First-principles data

Calculations on a Na_Ga center in GaN (gallium(III) nitride) (spin state with total moment 1 μB for defect charge -1 and 0 μB for defect charge -2) with DD-r²SCAN (remark: from an extrapolated curve; such barriers missed their lab check, and real ones can be far lower) yield a classical hole capture barrier at charge -2 from the configuration coordinate diagram of 0.62 eV.
Calculations on one H2O molecule in amorphous Al2O3 (at one cell's bottleneck, centred 1.7 Å from the nearest atom of the undisturbed glass, closest contact H to O 1.87 Å, at the transition state) with r²SCAN+rVV10 (remark: a learned potential made the glass; for the intact gas, which may also react with the glass; the gas reacts beyond the saddle; a lower path may be missing) yield a harmonic wavenumber ν̃ of the highest-frequency guest mode in a rigid glass matrix of 3640 cm⁻¹, a 2nd largest harmonic wavenumber of the guest species with the host immobilized of 3200 cm⁻¹, a 3rd highest harmonic frequency of the guest (host atoms fixed) of 1380 cm⁻¹, a 4th highest harmonic vibrational wavenumber of the guest in the rigid glass of 1370 cm⁻¹, a 5th highest harmonic vibrational wavenumber of the guest in the rigid glass of 990 cm⁻¹ and a 6th highest harmonic vibrational wavenumber of the guest in the rigid glass of 500 cm⁻¹.
Calculations on an In atom (neighbours O at 2.06, 2.10, 2.20, 2.20, 2.45 and 2.48 Å; nearest metal Ga at 3.01 Å; 5.13 Å from the defect) at an O vacancy (charge +1; the missing O was bonded to 1 In and 2 Ga; nearest metals Ga at 1.8 Å, In at 2.3 Å, Ga at 2.6 Å, Ga at 3.4 Å and Ga at 3.8 Å) in amorphous oxide with a metal composition of In:Ga:Zn = 2:3:1 with HSE06 on r²SCAN geometries (remark: a learned potential made the glass; this form is never the stable one in HSE06) yield a s-orbital spin population in the atom's PAW sphere of 0.002 electrons, a spin-up minus spin-down p occupancy of the atom's PAW sphere of 0.001 electrons and a d-orbital spin population in the atom's PAW sphere of 0.001 electrons.
With DFT (r2SCAN), we obtain for a Ga atom (bonded to 4 O; 3.68 Å from the defect) at interstitial H (charge -1; as H on metal; nearest metals Zn at 1.6 Å, In at 2.1 Å, Zn at 2.6 Å, Zn at 2.7 Å and Zn at 3.1 Å) in amorphous In-Ga-Zn oxide (In:Ga:Zn = 3:1:2) (remark: not checked against measurements; a learned potential made the glass; usually not the lowest form at this charge; without the cell's charged background, about 0.2 eV higher per unit of positive charge; with the core hole its sign may differ) an initial-state Ga 1s core-level binding energy shift relative to the Ga average in the defect-free film of -0.22 eV and an initial-state Ga 1s core-level shift (CLS) from the same atom's binding energy in the pristine structure of -0.29 eV.
Calculations on wurtzite Al₀.₇₅Sc₀.₂₅N with silicon substituted on 6.25% of cation sites and a compensating cation-vacancy concentration of 2.08% of cation sites ((0001) film, +1% epitaxial strain, one Al₃₂Sc₁₂Si₃N₄₈ SQS supercell) with DFT (PBEsol) (remark: not checked against measurements) yield a lattice parameter a of 3.251 Å and a lattice parameter c of 4.930 Å.
Calculations on AlMe3 adsorbed on bare wurtzite ZnO(10-10) (undissociated, 0.75 molecules/nm²) with r²SCAN+rVV10 (remark: not checked against measurements; counts from the monomer, though the vapour can be largely dimers; at best metastable, as a reacted form is lower in r2SCAN+rVV10) yield an adsorption energy (negative if bound) of -2.49 eV.
Calculations on HfO₂ (Pbcn, SG 60) (+3% biaxial strain relative to the polar phase's (111) plane, lowest-energy orientation for this phase) with r²SCAN+rVV10 yield an average AIM (Bader) charge of Hf of 2.74 e and an average AIM (Bader) charge of O of -1.37 e.
Calculations on the gas-phase reaction Mg(OtBu)2 → Mg(OH)(OtBu) + Me2C=CH2 with transition-state theory on ωB97M(2)//PBE0-D3(BJ) (remark: not checked against measurements) yield a base-10 logarithm of the high-pressure limiting rate constant (in s⁻¹) at 200 °C of -15.0, a base-10 logarithm of the high-pressure limiting rate constant (in s⁻¹) at 300 °C of -9.8 and a base-10 logarithm of the high-pressure limiting rate constant (in s⁻¹) at 400 °C of -6.1.
Calculations on tetragonal (P42/nmc) ZrO2 with Ti on 12.5% of the cation sites (clamped to the polar phase's (111) plane at -2% biaxial strain, in its own lowest orientation, one quasi-random Zr28Ti4O64 cell) with r²SCAN+rVV10 (remark: not checked against measurements; the tetragonal cell is distorted, and is tetragonal only on average) yield a shortest cell edge in the pseudocubic setting of 5.046 Å, an intermediate-length cell edge in the pseudocubic setting of 5.055 Å and a long-axis lattice parameter of the pseudocubic cell of 5.219 Å.
With DFT (r2SCAN), we obtain for a regular Hf-O bond near the interface of amorphous HfO2 on amorphous InGaZn4O7 (1.7 Å into the amorphous HfO2 from interface 2, total charge 0, reaction: among the atoms of Hf-O + HF, a step that breaks In-F, Zn-F, Hf-O, Hf-O and O-H and forms Zn-O, O-H, Hf-F and Hf-F) (remark: one path at one site in one model; may include a change elsewhere in the stack; not checked against measurements) an E_IS − E(site⁰) − E(HF, gas) of -0.59 eV and an energy of the reaction-path end point relative to the neutral site and HF at infinite separation of 0.37 eV.
Calculations on a Ga atom (bonded to 4 O; to 5 O without the defect; 2.73 Å from the defect) at interstitial H (charge +1; as a hydroxyl; nearest metals Ga at 2.5 Å, Ga at 2.5 Å, Ga at 2.7 Å, Ga at 2.7 Å and Ga at 2.8 Å) in amorphous oxide with a metal composition of In:Ga:Zn = 1:4:1 with DFT (r2SCAN) (remark: such values missed their lab check; a learned potential made the glass) yield a nuclear quadrupole coupling constant C_Q of ⁷¹Ga of 21.2 MHz and an electric field gradient asymmetry parameter of 0.36.
Calculations on the Hᵢ-Si_Ge complex in Ge (germanium) (at the measured lattice, charge -1, C3v symmetry, atom: the defect's H, with 1 Si as neighbours) with DFT (r2SCAN) (remark: the cell may be too small) yield an Einstein frequency along the stiffest axis (all other atoms fixed) of 1623 cm⁻¹, an Einstein-oscillator wavenumber ν̃_E for one atom vibrating along its second-stiffest axis in an otherwise rigid lattice of 815 cm⁻¹ and an Einstein wavenumber along the softest principal axis (all other atoms fixed) of 813 cm⁻¹.